[HSE06 on r²SCAN geometries] amorphous InGaZnO4 of low density (5.24 g/cm³), Zn atom (bonded to 4 O at 1.91 to 2.08 Å), defect-free, quenched sample 1 (remark: such values missed their lab check; a learned potential made the glass): QCC C_Q for Zn-67 = 25.1 MHz